Calculated properties

[r2SCAN] CrMnP2 (space group No. 26): mean Bader charge on chromium atoms = 1.01 e, mean Bader charge on manganese atoms = 0.87 e, mean Bader charge on phosphorus atoms = -0.94 e
[r2SCAN] Mg5Rh2 (space group No. 72): 4d-projected electron count per Rh site in the occupied bands = 9.1, barycentre of the filled part of the Rh 4d band referenced to the Fermi energy = -2.03 eV
[r2SCAN+rVV10] Ba3Sn2N2 (space group No. 11): worst-axis ρ_0λ = 961 ×10⁻¹⁶ Ω m²
[r2SCAN] Nb4FeSi (space group No. 97): DOS at E_F = 0.77 per eV per atom
[r2SCAN] NiCu6Ga (space group No. 139): Ni-site V_zz = -4.75 ×10²¹ V/m², asymmetry parameter η of the Ni EFG tensor = 0.00, Ni quadrupolar coupling magnitude = 18.6 MHz, highest-frequency Ni NQR line = 9.31 MHz, Ga-site V_zz = 2.18 ×10²¹ V/m², asymmetry parameter η of the Ga EFG tensor = 0.00
[r2SCAN] CaMg2Ga10 (space group Fmmm): real permittivity ε′ at 633 nm = -30, absorptive part ε_2 of the complex permittivity for 633 nm light = 33
[r2SCAN] Sc2Mg3Pt4 (space group C2/m): density of states at the Fermi level with spin-orbit coupling = 0.28 per eV per atom, cohesive energy per atom with spin-orbit coupling (SOC) = 4.72 eV atom⁻¹
[r2SCAN+rVV10] Ba3Pt2Sb4 (space group C2/m): nearest-neighbour Pt–Sb distance = 2.59 Å, nearest-neighbour Ba–Pt distance = 3.38 Å, nearest-neighbour Ba–Sb distance = 3.44 Å
[r2SCAN] ScPd6Ga (space group No. 65): mean Bader charge on scandium atoms = 1.66 e, mean Bader charge on palladium atoms = -0.39 e, mean Bader charge on gallium atoms = 0.67 e
[HSE06] MgFe4(PO4)4 (space group No. 1): computed electronic band gap = 1.97 eV
[r2SCAN] La2MoC2 (space group No. 62): small-sphere absorption in water over the 400–700 nm range = 18 μm²/μm³, small-sphere absorption in water over the 700–1350 nm range = 6.1 μm²/μm³
[r2SCAN] RbS2AtO8 (space group C2/m): VB1–VB2 splitting = 0.43 eV